1. amorphous HfO2 surface bearing 6.7 OH groups per nm², reaction Hf(NMe2)4 → HfC8H24N4(H)* (in which the surface's O-H bond parts, with what it took from the surface in brackets; Hf(NMe2)4 = tetrakis(dimethylamido)hafnium) at a full inhibitor layer of trimethoxy(phenyl)silane (bound by SiPh(OMe)3 + H* → SiC8H11O2* + CH4O; 2.5 per nm²), surface cell area 1.19 nm²: ωB97M-V//r2SCAN+rVV10 (remark: not checked against measurements; a surface atom is drawn up, over an unknown barrier; an unconfirmed saddle; one patch of a glass that a learned potential made) transition-state energy relative to the separated reactants 0.76 eV, activation barrier from the adsorbed state 1.75 eV, ΔETS, inhibited minus uninhibited surface, each at its best site 3.41 eV
2. otherwise clean Ge(001)-2×1, strained by −3.0% in its plane, reaction Cl* + H* → HCl(g) (recombinative desorption) at neighbouring atoms of two dimers in one row (Ge-Cl and Ge-H), 2.41 nm² cell: transition-state theory on r2SCAN+rVV10 (remark: this method missed its lab check on barriers; a state with two lone dangling bonds may have a lower, spin-polarized form; the products lie above the transition state) lg(k/s⁻¹) at 300 °C 1.8, lg(k/s⁻¹) at 400 °C 3.4, lg(k/s⁻¹) at 500 °C 4.7
3. CdI2-type HfS2, Sn_{Hf} defect: r2SCAN+rVV10 with HSE06 band edges (remark: a charge may not be stable) ZPL energy for hole capture by the -1 charge state 1.51 eV, Franck–Condon relaxation energy on hole trapping by the -1 charge state 0.30 eV, mean phonon energy ħω for hole capture at q = -1 34 meV, lower limit on the Huang–Rhys factor for hole capture by a center of charge -1 8.8, classical barrier ΔEb for non-radiative hole capture in the -1 charge state 1.24 eV, emission FWHM at room temperature for hole capture in charge state -1 0.31 eV
4. dimerized Si(100) (2×1) fully covered by OH/H pairs, one per dimer, with the OH groups in line along one side of the row, Mo atom (in MoO2; bonded to 2 O, and to 2 O of the surface) of the adsorbed product of the step O-H* + O-MoO2Cl* → (O)2MoO2* + HCl (earlier: MoO2Cl2 binds at O-H and loses Cl as HCl), coverage = 0.85/nm2: r2SCAN on r2SCAN+rVV10 geometries (remark: the product may have lower forms) ground-state Bader charge of Mo 2.63 e
5. substrate-free ZrO2 film 8 cation layers thick, cut parallel to the (011) plane of the monoclinic P21/c crystal, both surfaces substituted, each with 1 × (3 O → 2 N) per 38 Å²: r2SCAN+rVV10 (remark: not checked against measurements) interlayer relaxation between cation layers 1 and 2 relative to the bulk (numbered from the surface, averaged over both faces) -11.8 %, interlayer relaxation between cation layers 2 and 3 relative to the bulk (numbered from the surface, averaged over both faces) 1.7 %, interlayer relaxation between cation layers 3 and 4 relative to the bulk (numbered from the surface, averaged over both faces) 0.0 %, interlayer relaxation between cation layers 4 and 5 relative to the bulk (numbered from the surface, averaged over both faces) 0.4 %
6. glassy InGaZnO4, Ga atom (with a share of the trapped electrons; neighbours O at 1.84, 1.90 and 1.99 Å; nearest metal Zn at 2.51 Å; 1.69 Å from the defect) at an O vacancy (charge 0; the missing O was bonded to 1 In, 1 Ga and 2 Zn; nearest metals Ga at 1.7 Å, Zn at 1.8 Å, Zn at 2.3 Å, In at 2.4 Å and Zn at 3.2 Å): DFT (r2SCAN) (remark: a learned potential made the glass) s-electron gain inside the atomic sphere vs. the same atom with no defect 0.12
7. HfCl4···cyclo[OSiH2OSiH2OSiH2] reactant complex leading to Hf(OSiH2OSiH2OSiH2Cl)Cl3 in the gas phase, singlet; second reactant: a molecular model of a siloxane ring of three Si; surface modeled: silica: ωB97X-D3(BJ) r(Si–Cl) for the bond made in the reaction 3.13 angstrom, bond order (Mayer) of the Si–Cl bond formed on going from reactants to products 0.09
8. O-precovered Ru(0001) (0.25 ML, hcp sites, 2×2), C atom (in C4H12N2Si; bonded to 3 H and N; C-N 1.46 Å; one of 2 alike) of reacted SiH2(NMe2)2 (split into C4H12N2Si (on O and Ru) and 2 × H (on Ru)), coverage = 0.99/nm2: RPBE ΔSCF on r2SCAN+rVV10 geometries (remark: its lab check passed, but had no case like this; other products may be lower; the hole is probably overscreened in this small cell) binding energy of the C 1s photoemission line (zero at the Fermi level, calibrated using one measured line) 285.47 eV
9. Si-N bond breaking in silicon nitride (modeled by the cluster Si(OH)3-N(SiH3)2) by H2O with assistance from F⁻ in aqueous solution, 3 additional explicit H₂O, etchant at 1 mol L⁻¹, alternative pathway (associative) rather than the lowest found: LC-ωPBE-D3(BJ)/SMD//B3LYP-D4 (remark: this method missed its lab check; ωB97M-V's Si-N barriers are far below those from measured etch rates) Gibbs free energy barrier at 25 °C (largest rise from the reactants or any preceding minimum) 103.3 kJ mol⁻¹
10. YPtAs (yttrium platinum arsenide) in P63/mmc, r²SCAN geometry: hybrid DFT (HSE06) Sharvin conductance per unit area through the (0001) plane 0.276 ×10¹⁵ S/m², Sharvin conductance per unit area through the (10-10) plane 0.183 ×10¹⁵ S/m², Sharvin conductance per unit area through the (11-20) plane 0.179 ×10¹⁵ S/m², Sharvin conductance per unit area through the (10-11) plane 0.194 ×10¹⁵ S/m²
11. 3C-SiC (space group F-43m) doped with 3.0×10²¹ cm⁻³ Al occupying 6.25% of the Si sites, periodic charge-neutral doping, pristine r2SCAN lattice constants, SOC not included: HSE06 on r2SCAN geometries (remark: this method missed its lab check) optical effective mass of the undoped host at the same hole concentration in the rigid-band approximation 0.707 m₀, bare plasma energy for the same number of holes in the rigid bands of the undoped host 2.43 eV
12. the reaction CH3C(CH)OH* → CH3C(CH)O* + H* on Si-terminated CoSi2(111): rev-vdW-DF2 (remark: not checked against measurements) ΔEr (each adsorbed species calculated separately) -0.81 eV
13. [Mg(C4H4O6)(H2O)5] in water, octahedral, singlet, ligand bound by 1 carboxyl O, protonated at alcohol O ×2; ligand, in any protonation state: L-tartrate: B3LYP-D4/C-PCM with no outer waters bond distance d(O–H) for the H with the most positive atomic charge 0.970 angstrom, zero-point energy 564.2 kJ mol⁻¹, coordination number of magnesium 6
14. Chevrel-phase YMo6S8, r²SCAN geometry: HSE06 + Boltzmann transport with a constant mean free path (remark: the same calculation in r2SCAN missed its lab check; so anisotropic that a polycrystal's value can lie far from the mean) weak-field ordinary Hall coefficient at 295 K with the magnetic field along the a axis 12.6 ×10⁻¹⁰ m³/C, initial slope dρ_H/dB of the ordinary Hall resistivity at 295 K for B ∥ c (negative if electron-like) 25.6 ×10⁻¹⁰ m³/C, ordinary Hall coefficient R0 in the weak-field limit at 295 K, averaged over directions (negative for electron-like carriers) 16.9 ×10⁻¹⁰ m³/C
15. LaPd in Cmcm: PBEsol + Boltzmann transport (remark: the same calculation in r2SCAN missed its lab check) ρph along the a axis at 673 K 49.6 μΩ·cm, b-axis phonon-limited resistivity at 673 K 61.2 μΩ·cm, c-axis phonon-limited resistivity at 673 K 37.2 μΩ·cm, direction-averaged phonon-limited resistivity at 673 K 47.3 μΩ·cm
16. decomposition of surface-bound N2H4 to surface-bound NH2NH and H on Rh(111) with 4.0 coadsorbed Cl atoms per nm², supercell area of 1.01 nm²: RPBE//rev-vdW-DF2 energy barrier for the surface reaction from the adsorbed initial state 1.12 eV, Ea of the reverse step, with the products adsorbed apart as the reference 1.00 eV, ΔETS relative to the clean surface (gas-phase reference for both) 0.25 eV
17. bare (110) face of NiAl, surface Ni atom (bonded to 6 Al and 4 Ni, and to Si of the adsorbate; 0.1 Å below the adsorbate-free surface's top heavy atom) beside reacted SiMe2Cl2 (split into C2H6ClSi (on Al and Ni) and Cl (on Al and Ni)), coverage = 1.08/nm2: r2SCAN ΔSCF on r2SCAN+rVV10 geometries (remark: its lab check passed, but had no case like this; other products may be lower) binding energy of the Ni 2p3/2 photoemission line (zero at the Fermi level, calibrated using one measured line) 853.42 eV, Ni 2p3/2 binding energy shift relative to the substrate peak 0.55 eV, initial-state part of BE(Ni 2p3/2) − BE(substrate Ni 2p3/2) 0.50 eV, core-hole screening contribution to the Ni 2p3/2 BE shift relative to the substrate signal 0.05 eV
18. amorphous Si3N4 with 4.3 NH2 and 4.3 NH per 100 Å² of surface, MoOF4 adsorbed on a full inhibitor layer of acetylacetone (enol) (bound by Hacac + NH2* → C5H7O2* + NH3; 3.4 per nm²), surface cell area 1.16 nm²: optB88-vdW//r2SCAN+rVV10 (remark: not checked against measurements; one patch of a glass that a learned potential made; the slab has a lower form) ΔE_ads for the molecularly adsorbed state (negative = stable) -1.28 eV
19. gaseous SiF(NMe2), name: (dimethylamido)fluorosilicon: ωB97X-D3(BJ) net Hirshfeld charge on the Si atom 0.27 e, net Hirshfeld charge on the F atom -0.21 e, net Hirshfeld charge on the dimethylamide ligand -0.05 e
20. 4H-SiC, N_{C}-F_{C} associate, 4H polytype, charge +1, spin 1/2, on the hexagonal site of C and the quasi-cubic site of C, about C1 symmetry, nucleus: N with 4 Si at 1.83 to 1.94 Å, part of the defect, 3.95 Å from the atom with the most spin: DD-PBE0 on HSE06 geometries (remark: this charge is never the stable one) ¹⁴N isotropic hyperfine coupling constant 0.10 MHz, ¹⁴N anisotropic hyperfine constant b (A∥ = a + 2b) 0.10 MHz, e²Qq/h (¹⁴N) -1.08 MHz, Voronoi spin population of the atom 0.002 electrons
21. wz-Ga0.75Sc0.25N with a cation-site In concentration of 8.33%, fully relaxed Ga32Sc12In4N48 supercell, one special quasi-random structure: hybrid DFT (HSE06) (remark: not checked against measurements) thickness-extensional coupling factor squared, k_t² 6.9 %
22. Cu self-diffusion along the Σ17 (410)[001] symmetric tilt grain boundary in fcc Cu: DFT-PBEsol (remark: the same calculation in r2SCAN missed its lab check; may depend on the cell's width) activation energy for Cu self-interstitial migration along [1-40] 2.76 eV
23. acid hydrolysis of the Si–F bond in SiH2(SiH3)–F (a cluster model of halogen-etched silicon) by H3O⁺ in aqueous solution, 3 added explicit waters, c(etchant) = 1 mol/L, along the associative path: PBE0-D3(BJ)/SMD//B3LYP-D4 (remark: this method missed its lab check; probably too high, as the hydronium must stay beside the bond) G_rel of the reactant complex (RC) at 25 °C, with the infinitely separated reactants set to zero 35.3 kJ mol⁻¹, relative Gibbs energy of the intermediate adduct (25 °C, separated reactants taken as zero) 48.5 kJ mol⁻¹, ΔG_TS2 (Si-F breaking + H transfer, T = 25 °C, relative to the free reactants) 71.3 kJ mol⁻¹, Gibbs free energy change from the separated reactants to the product complex at 25 °C 56.9 kJ mol⁻¹
24. near-interface V_O at the 4H-SiC(0001)/Al2O3 interface, 2.9 Å into amorphous Al2O3 from interface 1 (Si face, (0001), of 4H-SiC), site bonded to 3 Al: hybrid DFT (HSE06) (remark: one site in one model; a metastable level; this method missed its lab check; includes rebonding) vertical +1 → 0 trap level referenced to the VBM of 4H-SiC 2.32 eV, relaxation energy after the vertical transition from charge +1 to 0 1.41 eV, vertical 0 → +1 trap level referenced to the VBM of 4H-SiC -0.24 eV, relaxation energy after the vertical transition from charge 0 to +1 1.14 eV, offset ΔQ of the potential energy minima in the configuration coordinate diagram, +1/0 4.3 amu^½ Å
25. α-cristobalite SiO2(101) with 4.9 NH2 per nm², reaction NH2* + aniline → NHPh* + NH3, 1.63 nm² cell, gas at 10 Pa: transition-state theory on ωB97M-V//r2SCAN+rVV10 (remark: r2SCAN+rVV10 missed its lab check on sticking probabilities; the slab has a lower form; the surface is metastable, as it has a lower form) lg(r_net / s⁻¹) per site, competing pathways excluded, T = 150 °C -12.5, lg(r_net / s⁻¹) per site, competing pathways excluded, T = 250 °C -10.3, lg(r_net / s⁻¹) per site, competing pathways excluded, T = 350 °C -8.8, lg(r_net / s⁻¹) per site, competing pathways excluded, T = 450 °C -7.7
26. ZnO (zinc oxide), Ru_{Zn} defect, charge +1, spin 5/2, about C3v symmetry, nucleus: Ru with 4 O at 2.04 to 2.05 Å, part of the defect and with the most spin: PBEsol on HSE06 geometries (remark: not checked against measurements) quadrupolar coupling constant of ruthenium-101 14.1 MHz
27. O vacancy with added S near the amorphous Al2O3/amorphous InGaZnO4 interface, in the amorphous InGaZnO4, 6.4 Å away from interface 1: DFT (r2SCAN) (remark: one site in one model; one charge is only metastable; the glass itself may hold the carrier; its depth differs with its charge; the same calculation in HSE06 missed its lab check) Fermi level above the amorphous InGaZnO4 VBM at which charge states +2 and +1 have equal formation energy 2.04 eV
28. the reaction Rh(Cp)* → Rh(cyclo[CCHCHCHCH])* + H* on Si-terminated MnP-type RhSi(011) (axes b < a < c): rev-vdW-DF2 (remark: this method puts whole depositions too far uphill) ΔEr (each adsorbed species calculated separately) 0.37 eV
29. (010) surface of fluorinated β-Ga2O3, 11.6 F atoms/nm², reaction GaH2* + F* → Ga vacancy + GaH2F(g) at a top Ga atom (originally bonded to 3 F and 2 O), 1.37 nm² supercell: r2SCAN+rVV10 (remark: not checked against measurements; a state may be metastable; the surface is metastable, as it has a lower form) etch product desorption energy 3.53 eV
30. monoclinic (P21/c) HfO2 with Si on 6.25% of the cation sites, with the dopants filling adjacent cation planes in turn, normal to the polar phase's c axis, stress-free, Hf30Si2O64 cell: DFT-PBEsol (remark: not checked against measurements) total energy difference with respect to the polar Pca2_1 polymorph -46.8 meV per formula unit
31. interstitial H in a TiN(001)/a-HfO2/TiN(001) stack, interface 1, 8.6 Å from the electrode's outermost plane, within the amorphous HfO2, 8.6×10¹³ per cm²: LAK (remark: one site in one model; only one void was searched; not checked against measurements) defect formation energy at the electrode Fermi level, referenced to H2 molecules 0.55 eV
32. gas-phase reaction Si(CH3)3(OC(CH3)(CHC(CH3)(O))) → Si(CH2)(CH3)(OC(CH3)(CHC(CH3)(O))) + CH4: transition-state theory on CCSD(T)//PBE0-D3(BJ) with Lindemann falloff (remark: the same calculation in ωB97M-V missed its lab check on main-group rates) log10 of the first-order rate constant in s⁻¹ at 300 °C under 100 Pa of N2 -16.8